r2SCAN predicts that Au2NiIn (No. 119) (on the lattice of Au2AgIn) has an average nearest-neighbor distance of 2.908 Å and a ⟨d_NN⟩ (Ni site, 12-fold coordination) of 2.962 Å.